| formula | system | functional | remark | principal ⁷⁵As hyperfine value (smallest in size) [MHz] | principal ⁷⁵As hyperfine value (middle in size) [MHz] | principal ⁷⁵As hyperfine value (largest in size) [MHz] |
|---|---|---|---|---|---|---|
| zinc blende gallium arsenide | Sn–H defect pair (Sn$_\text{Ga}$–H$_\text{i}$), charge +1, spin 1/2, about C3v symmetry, nucleus: As with 4 Ga at 2.45 Å, 6.22 Å from the atom with the most spin, mean of 3 alike | HSE06 | this charge is never the stable one; the isotropic part lacks core polarization; in a test radical the isotropic part was over 25% off the all-electron value | 13.0 | 13.8 | 34.2 |